OH-terminated α-cristobalite SiO2(101) with 4.9 single Si-OH groups per nm², band of the O-H stretch of weakly hydrogen-bonded OH bonded to Si (the lower in wavenumber of 2 such; one mode per cell) at the reacting site before the step O-SiMe3* + SiCl4 → O-SiCl3* + SiMe3Cl (earlier: SiMe3(NMe2) binds at O-H and loses NMe2 as HNMe2), slab model with a cell area of 1.6 nm² | HSE06-D3(BJ) (remark: such values missed their lab check in r2SCAN+rVV10) | ν̃_harm: 3795 cm-1